First-principles data

At the r²SCAN+rVV10 level, an N atom (in C6H18HfN3OZn; bonded to 2 C and Hf; one of 2 alike) of the adsorbed product of the step Zn-O-H* + Hf(NMe2)4 → Zn-O-Hf(NMe2)3* + HNMe2 (earlier: ZnMe2 binds at O-H and loses Me as CH4, then H2O replaces the grafted group's Me with OH, releasing CH4) on α-cristobalite SiO2(101) with 4.9 single silanols per nm² (coverage 0.61 per nm²) (remark: the product may have lower forms) shows a r(N-C) of 1.45 angstrom, a r(N-Hf) of 2.04 angstrom and a height z (z = 0 at the top heavy atom of the adsorbate-free surface) of 4.6 angstrom.
According to r²SCAN+rVV10, an N atom (bonded to 2 C and Zr; one of 2 alike) of intact adsorbed ZrCp(NMe2)3 on Ru(0001), with a quarter layer of O in hcp hollows (2×2) (coverage 0.99 per nm²) has a r(N-C) of 1.45 angstrom, a r(N-Zr) of 2.10 angstrom and a height z (z = 0 at the top heavy atom of the adsorbate-free surface) of 3.7 angstrom.